Computed values

According to r2SCAN, HfTaV4 (F-43m) has a reflectivity for light of wavelength 450 nm of 63 %, a reflectivity for light of wavelength 550 nm of 65 %, a reflectivity for light of wavelength 633 nm of 61 % and a reflectivity for light of wavelength 650 nm of 60 %. According to r2SCAN, AlCaMgZn₂ (I-4m2, No. 119) has a DOS at EF of 0.46 per eV per atom.